DFT results

r2SCAN+U+rVV10 gives CsPbCoCl5 in C2/c a formation energy from the elements of -1.4 eV atom⁻¹.
r2SCAN gives Sc2AuAl2 in P4/mbm a formation energy from the elements of -0.6 eV atom⁻¹.
r2SCAN predicts that CdPa2PuO8 in I-4m2 has a formation energy from the elements of -3.4 eV atom⁻¹.
r2SCAN gives Hf3InC in Cmcm a formation energy from the elements of -0.6 eV atom⁻¹.
r2SCAN+rVV10 gives Rb2CaCdP2 in Ibam a formation energy from the elements of -0.7 eV atom⁻¹.
r2SCAN+rVV10 gives NaAgHgCl4 in Imma a formation energy from the elements of -1.1 eV atom⁻¹.
r2SCAN+rVV10 predicts that LiAgHg2Br6 in R-3 has a formation energy from the elements of -0.7 eV atom⁻¹.
r2SCAN gives GdPdH4 in Cmcm a formation energy from the elements of -0.5 eV atom⁻¹.
r2SCAN+U+rVV10 gives Cu3NiCl8 in C2/m a formation energy from the elements of -0.8 eV atom⁻¹.
r2SCAN gives Rb2Cu(SO4)2·6H2O in P2_1/c a formation energy from the elements of -1.3 eV atom⁻¹.
r2SCAN gives SrY2In2 in P4/mbm a formation energy from the elements of -0.4 eV atom⁻¹.
r2SCAN+rVV10 gives W2NCl9 in P2_1/c a formation energy from the elements of -1.1 eV atom⁻¹.
r2SCAN predicts that CaPdBi in Pnma has a formation energy from the elements of -0.8 eV atom⁻¹.
r2SCAN+rVV10 gives Sr2IrN in I-42d a formation energy from the elements of -0.6 eV atom⁻¹.
r2SCAN predicts that Zr4AlC2Bi in P-6m2 has a formation energy from the elements of -0.7 eV atom⁻¹.
r2SCAN gives Y2Co3NiP4 in P-4m2 a formation energy from the elements of -1.0 eV atom⁻¹.